Crystal & Space group & System & Theory & Remark & Result \\
\hline
Al8SbAs7 & No. 216 & chlorine interstitial, an ordered alloy, with the pure elements as reservoirs & r2SCAN with HSE06 band edges & a lower state may be missing; not checked against measurements & formation energy with Fermi level in mid gap 1.01 eV; most stable charge with Fermi level in mid gap -1 e \\
GaAlSb2 & P-4m2 & Gd on Al's site, an ordered alloy, with the pure elements as reservoirs & HSE06 & the guest's 4f shell is frozen; not checked against measurements & formation energy with Fermi level in mid gap 0.30 eV; most stable charge with Fermi level in mid gap 0.00 e; formation energy with Fermi level at valence band top (charge 0) 0.30 eV \\
Al2SbAs & P-4m2 & Li on Al's site, an ordered alloy, with the pure elements as reservoirs & rev-vdW-DF2 with HSE06 band edges & not checked against measurements & formation energy with Fermi level in mid gap 0.91 eV; most stable charge with Fermi level in mid gap -1 e \\
monoclinic arsenic triselenide & - & rhenium-for-arsenic substitution, on the 4e site with 3 Se neighbours at a mean 2.43 Å, with the pure elements as reservoirs & r2SCAN+rVV10 with HSE06 band edges & a lower state may be missing; not checked against measurements & formation energy with Fermi level in mid gap 2.14 eV; most stable charge with Fermi level in mid gap 0.00 e \\
InAlP2 & P-4m2 & interstitial Na, with the pure elements as reservoirs & r2SCAN with HSE06 band edges & a lower state may be missing; not checked against measurements & formation energy with Fermi level in mid gap 0.60 eV; most stable charge with Fermi level in mid gap 1 e \\
Ga7AlAs8 & F-43m & Pb on Ga's site, an ordered alloy, on the 4a site with 4 As neighbours at a mean 2.46 Å, with the pure elements as reservoirs & rev-vdW-DF2 with HSE06 band edges & not checked against measurements & formation energy with Fermi level in mid gap 1.73 eV; most stable charge with Fermi level in mid gap 1 e \\
rhombohedral bismuth telluride & No. 166 & silicon-for-bismuth substitution, with the pure elements as reservoirs & r2SCAN+rVV10 with HSE06 band edges & not checked against measurements & formation energy with Fermi level in mid gap 1.30 eV; most stable charge with Fermi level in mid gap -1 e \\
rhombohedral lanthanum aluminate & No. 167 & phosphorus interstitial, with the pure elements as reservoirs & rev-vdW-DF2 with HSE06 band edges & a lower state may be missing; not checked against measurements & formation energy with Fermi level in mid gap 6.89 eV; most stable charge with Fermi level in mid gap 3 e \\
cubic BAs & F-43m & interstitial Mn, with the pure elements as reservoirs & rev-vdW-DF2 with HSE06 band edges & a lower state may be missing; not checked against measurements & formation energy with Fermi level in mid gap 3.47 eV; most stable charge with Fermi level in mid gap 0.00 e \\
Ge4Se3S & No. 2 & nitrogen-for-selenium substitution, an ordered alloy, on the 2i site with 3 Ge neighbours at a mean 2.56 Å, with the pure elements as reservoirs & rev-vdW-DF2 with HSE06 band edges & not checked against measurements & formation energy with Fermi level in mid gap 1.43 eV; most stable charge with Fermi level in mid gap -1 e \\
stibnite antimony trisulfide & No. 62 & bromine-for-sulfur substitution, on the 4c site with 3 Sb neighbours at a mean 2.75 Å, with the pure elements as reservoirs & rev-vdW-DF2 with HSE06 band edges & not checked against measurements & formation energy with Fermi level in mid gap -0.26 eV; most stable charge with Fermi level in mid gap 1 e \\
Zn4SeS3 & No. 215 & scandium-for-zinc substitution, an ordered alloy, with the pure elements as reservoirs & HSE06 & a lower state may be missing; a hybrid suits this metal reservoir poorly; not checked against measurements & formation energy with Fermi level in mid gap -1.79 eV; most stable charge with Fermi level in mid gap 1 e; formation energy with Fermi level at valence band top (charge +1) -3.30 eV \\
BiSbTe3 & No. 10 & titanium interstitial, an ordered alloy, with the pure elements as reservoirs & rev-vdW-DF2 with HSE06 band edges & an unsure finite-size correction; a lower state may be missing; not checked against measurements & formation energy with Fermi level in mid gap 0.06 eV; most stable charge with Fermi level in mid gap 3 e \\
In3AlAs4 & No. 215 & bismuth-for-indium substitution, an ordered alloy, with the pure elements as reservoirs & r2SCAN+rVV10 with HSE06 band edges & not checked against measurements & formation energy with Fermi level in mid gap 1.73 eV; most stable charge with Fermi level in mid gap 1 e \\
cubic lanthanum oxide & - & hafnium-for-lanthanum substitution, on the 8a site with 6 O neighbours at a mean 2.45 Å, with the pure elements as reservoirs & r2SCAN with HSE06 band edges & a lower state may be missing; not checked against measurements & formation energy with Fermi level in mid gap -0.79 eV; most stable charge with Fermi level in mid gap 1 e \\
zinc-blende GaSb & F-43m & interstitial Au, with the pure elements as reservoirs & rev-vdW-DF2 with HSE06 band edges & an unsure finite-size correction; a lower state may be missing; not checked against measurements & formation energy with Fermi level in mid gap 1.77 eV; most stable charge with Fermi level in mid gap 1 e \\
Al4Sb3As & No. 215 & titanium interstitial, an ordered alloy, with the pure elements as reservoirs & rev-vdW-DF2 with HSE06 band edges & a lower state may be missing; not checked against measurements & formation energy with Fermi level in mid gap 0.97 eV; most stable charge with Fermi level in mid gap 1 e \\
α-bismuth selenide & - & palladium interstitial, with the pure elements as reservoirs & HSE06 & a lower state may be missing; a hybrid suits this metal reservoir poorly; not checked against measurements & formation energy with Fermi level in mid gap 0.16 eV; most stable charge with Fermi level in mid gap 1 e; formation energy with Fermi level at valence band top (charge +3) -0.48 eV; formation energy with Fermi level at valence band top (charge +2) -0.46 eV; formation energy with Fermi level at valence band top (charge +1) -0.26 eV; formation energy with Fermi level at valence band top (charge 0) 0.23 eV \\
ferroelectric lithium tantalate & - & lead-for-lithium substitution, with the pure elements as reservoirs & rev-vdW-DF2 with HSE06 band edges & not checked against measurements & formation energy with Fermi level in mid gap 3.51 eV; most stable charge with Fermi level in mid gap 1 e \\
Mg3CdTe4 & P-43m & interstitial As, an ordered alloy, with the pure elements as reservoirs & rev-vdW-DF2 with HSE06 band edges & a lower state may be missing; not checked against measurements & formation energy with Fermi level in mid gap 2.32 eV; most stable charge with Fermi level in mid gap 1 e \\
tetragonal barium titanate & No. 99 & erbium-for-titanium substitution, with the pure elements as reservoirs & rev-vdW-DF2 with HSE06 band edges & the perfect host is probably unstable at 0 K; the guest's 4f shell is frozen; not checked against measurements & formation energy with Fermi level in mid gap 1.10 eV; most stable charge with Fermi level in mid gap -1 e \\
MgZn3Se4 & No. 215 & niobium-for-magnesium substitution, an ordered alloy, with the pure elements as reservoirs & r2SCAN with HSE06 band edges & not checked against measurements & formation energy with Fermi level in mid gap 2.51 eV; most stable charge with Fermi level in mid gap 1 e \\
alpha-gallium oxide & - & erbium-for-gallium substitution, with the pure elements as reservoirs & rev-vdW-DF2 with HSE06 band edges & the guest's 4f shell is frozen; not checked against measurements & formation energy with Fermi level in mid gap -2.81 eV; most stable charge with Fermi level in mid gap 0.00 e \\
zinc-blende boron phosphide & No. 216 & selenium-for-phosphorus substitution, with the pure elements as reservoirs & rev-vdW-DF2 with HSE06 band edges & not checked against measurements & formation energy with Fermi level in mid gap 1.91 eV; most stable charge with Fermi level in mid gap 1 e \\
orthorhombic Sb2Se3 & Pnma & interstitial Si, with the pure elements as reservoirs & HSE06 & a lower state may be missing; not checked against measurements & formation energy with Fermi level in mid gap 0.07 eV; most stable charge with Fermi level in mid gap 2 e; formation energy with Fermi level at valence band top (charge +4) -2.27 eV; formation energy with Fermi level at valence band top (charge +2) -1.38 eV; formation energy with Fermi level at valence band top (charge 0) 1.41 eV \\
MgZnSe2 & No. 115 & gold interstitial, an ordered alloy, with the pure elements as reservoirs & r2SCAN+rVV10 with HSE06 band edges & a lower state may be missing; not checked against measurements & formation energy with Fermi level in mid gap 1.71 eV; most stable charge with Fermi level in mid gap 1 e \\
zinc-blende cadmium sulfide & No. 216 & bismuth-for-cadmium substitution, with the pure elements as reservoirs & rev-vdW-DF2 with HSE06 band edges & not checked against measurements & formation energy with Fermi level in mid gap 0.98 eV; most stable charge with Fermi level in mid gap 1 e \\
Ga3AlP4 & No. 215 & carbon-for-gallium substitution, an ordered alloy, with the pure elements as reservoirs & HSE06 & not checked against measurements & formation energy with Fermi level in mid gap 4.66 eV; most stable charge with Fermi level in mid gap 1 e; formation energy with Fermi level at valence band top (charge +1) 3.51 eV; formation energy with Fermi level at valence band top (charge -1) 6.59 eV \\
InAl3As4 & No. 215 & copper interstitial, an ordered alloy, with the pure elements as reservoirs & HSE06 & a lower state may be missing; not checked against measurements & formation energy with Fermi level in mid gap 1.11 eV; most stable charge with Fermi level in mid gap 1 e; formation energy with Fermi level at valence band top (charge +1) 0.03 eV; formation energy with Fermi level at valence band top (charge 0) 2.10 eV; formation energy with Fermi level at valence band top (charge -1) 4.21 eV \\
HZO (HfZrO4) & No. 2 & manganese-for-zirconium substitution, an ordered alloy, with the pure elements as reservoirs & r2SCAN with HSE06 band edges & not checked against measurements & formation energy with Fermi level in mid gap 6.11 eV; most stable charge with Fermi level in mid gap -1 e \\
zinc-blende InSb & F-43m & interstitial Au, with the pure elements as reservoirs & rev-vdW-DF2 with HSE06 band edges & an unsure finite-size correction; a lower state may be missing; not checked against measurements & formation energy with Fermi level in mid gap 0.92 eV; most stable charge with Fermi level in mid gap 1 e \\
CuAu-ordered GaAlAs2 & P-4m2 & Fe on Al's site, an ordered alloy, with the pure elements as reservoirs & rev-vdW-DF2 with HSE06 band edges & not checked against measurements & formation energy with Fermi level in mid gap 2.18 eV; most stable charge with Fermi level in mid gap -1 e \\